Computed values

At the LDA level, C11b Ti$_{2}$Pd (ε_[100] = -2.25%, uniaxial) (remark: without LO-TO splitting) shows a highest optical phonon frequency at Γ of 323 cm-1.
At the WC level, Zn$_{6}$HgS$_{6}$Se (R3m, #160) shows a V/N of 21 Å^3/atom.
According to HSE06, InTaO4 (C2/m) has a calculated band gap of 5.2 eV.
At the r²SCAN+D3(BJ) level, TiSe$_{3}$ (P2$_{1}$/m, #11) (sheared by +2.4% between the [010] and [100] axes) shows a softest optical mode frequency at q = 0 (negative if unstable) of 47.28 cm-1.
According to r²SCAN+D3(BJ), ordered AlP$_{0.5}$As$_{0.25}$Sb$_{0.25}$ (R3m, #160) ((0001)-plane biaxial strain: -1.5%) has a ΔE vs. the undeformed cell of 5.672 meV/atom and a half-trace of the in-plane stress tensor (compression negative) of -2.696 GPa.
According to LDA (VWN), CrIr$_{3}$ (Pm-3m, #221) ((110) biaxial strain, ε$_{∥}$ = +1.5%, ε$_{⊥}$ = 0) has a N(E) within ~0.2 eV of E$_{F}$ of 0.781 states/eV per atom, a mean carrier speed at the Fermi energy of 5.260 10⁵ m/s, a spin polarization around the Fermi energy of 40.88 % and a max. atomic spin moment m$_{s}$ of 1.589 μ_B.
At the rev-vdW-DF2 level, Bi2InSe4Cl (C2/m) (remark: doubtful: it includes the strain energy of another functional's geometry) shows an E$_{f}$ of -0.5 eV atom⁻¹.
At the PBEsol level, L21 MnCo$_{2}$Al shows a softest optical mode frequency at q = 0 (negative if unstable) of 246.2 cm-1.
According to PBEsol, Mg$_{6}$S$_{2}$Te$_{3}$Se (Cm, #8) has a mass per unit volume of 3.292 g/cc, a mean NN distance of 2.575 angstrom, a unit-cell parameter a of 22.44 angstrom, a b-axis length of 4.302 angstrom, a c lattice constant of 7.433 angstrom and a lattice angle β of the conventional cell of 109.2 degrees.
According to PET-OMAD-S (machine-learned potential), ordered Mg$_{0.5}$Zn$_{0.5}$S (R-3m, #166) has an E$_{f}$ of -0.9 eV atom⁻¹.
According to PBEsol, V$_{6}$C$_{5}$ (C2/m, #12) (using the Nb$_{6}$C$_{5}$ cell parameters) (remark: without LO-TO splitting) has a highest optical phonon frequency at Γ of 726 cm-1.
At the PET-OMat-S (machine-learned potential) level, ordered Hg$_{0.75}$Cd$_{0.25}$Se$_{0.5}$Te$_{0.5}$ (Pmm2, #25) shows an E$_{f}$ of -0.3 eV atom⁻¹.
At the rVV10 level, MgGeS$_{2}$ (P6$_{3}$mc, #186) shows an elastic stiffness constant C$_{13}$ of 21.62 GPa, an elastic stiffness constant C$_{33}$ of 81.37 GPa, an elastic stiffness constant C$_{44}$ of 5.01 GPa and a Poisson's ratio (Voigt–Reuss–Hill average) of 0.397.
At the PBEsol level, Cs$_{2}$Cd$_{2}$F$_{4}$BrCl (I4mm, #107) shows an elastic stiffness constant C$_{33}$ of 39.52 GPa, an elastic stiffness constant C$_{44}$ of 5.55 GPa, a Poisson's ratio (Voigt–Reuss–Hill average) of 0.379, a longitudinal sound speed in the polycrystalline material of 3.158 km s⁻¹, a v$_{t}$ (polycrystal) of 1.395 km s⁻¹ and a Debye temperature from elastic wave velocities of 159.5 K.
According to r²SCAN, CdSc4P4S (R3m) has an E$_{f}$ of -1.1 eV atom⁻¹.
According to PBEsol, ordered Ba$_{0.5}$Ca$_{0.5}$RhGe (P4mm, #99) has an in-plane ρ$_{0}$ × λ (⊥ c) of 22.52 10⁻¹⁶ Ω m², a ρλ along the c-axis of 15.60 10⁻¹⁶ Ω m², a Poisson's ratio (Voigt–Reuss–Hill average) of 0.204, a longitudinal sound speed in the polycrystalline material of 3.463 km s⁻¹, a v$_{t}$ (polycrystal) of 2.112 km s⁻¹ and a Debye temperature from elastic wave velocities of 243.7 K.